First-principles data

According to DFT-LDA, the (010) facet of Cd4HgS4Te (Imm2, orthorhombic) (8.5 Å slab) has an ionization potential (IP) of 5.50 eV.
At the PBEsol+D3(BJ) level, the (11-20) surface of Hg2ZnSe3 (P3m1) (8.4 Å film) shows an ionization potential (IP) of 5.49 eV.
At the DFT-LDA level, the (110) facet of Sr2Zr3O8 (C2/m, monoclinic) (5.6 Å slab) shows an ionization potential (IP) of 5.44 eV.
According to r²SCAN+rVV10, the (110) facet of β-nickel diphosphate (5.0 Å slab) (remark: not the ground state) has an ionization potential (IP) of 7.10 eV.
At the DFT (r2SCAN) level, the (001) facet of scheelite-type strontium chromate (9.2 Å slab) shows an ionization potential (IP) of 7.30 eV.
According to DFT-LDA, the (010) facet of Sr2GaSbP (P2_1/m, monoclinic) (4.4 Å slab) has an ionization potential (IP) of 3.39 eV.
At the DFT-LDA level, the (100) surface of Sr3SiCl2 (Immm) (12.2 Å film) shows an ionization potential (IP) of 2.76 eV.
According to HISS, the (010) facet of ordered LaP0.2As0.8 (Immm, orthorhombic) (12.2 Å slab) (remark: doubtful: this k-mesh is coarse for a metal) has an ionization potential (IP) of 4.05 eV.
According to hybrid DFT (HSE06), the (11-20) facet of MgPb2S2Se (P3m1, trigonal) (4.1 Å slab) has an ionization potential (IP) of 5.66 eV.
According to HLE16, the (001) facet of Ba2Ag2S2Se (C2/m, monoclinic) (17.8 Å slab) has an ionization potential (IP) of 5.49 eV.
According to DFT-LDA, the (010) facet of Hg3Zn2SeTe4 (Imm2, orthorhombic) (8.9 Å slab) has an ionization potential (IP) of 5.10 eV.
At the DFT-LDA level, a two-dimensional crystal of hafnium diselenide (R-3m, rhombohedral) (number of layers: 1) shows an ionization potential (IP) of 5.58 eV.